[r²SCAN] TlSbAs2O8 in No. 147: formation enthalpy = -1.33 eV/atom
[r²SCAN] IrNi2Ta in No. 38: formation enthalpy = -0.48 eV/atom
[r²SCAN] Cu4ScSi2 in No. 166: formation enthalpy = -0.32 eV/atom
[r²SCAN+rVV10] C16H17ClN4OS in No. 2: formation enthalpy = -0.12 eV/atom
[r²SCAN] Ir3MgCa3 in No. 63: formation enthalpy = -0.45 eV/atom
[r²SCAN] GaRhVLi in No. 216: formation enthalpy = -0.49 eV/atom
[r²SCAN+U] MnMgAc2O6 in No. 225: formation enthalpy = -3.21 eV/atom
[r²SCAN] AlPd8Sb2 in No. 71: formation enthalpy = -0.51 eV/atom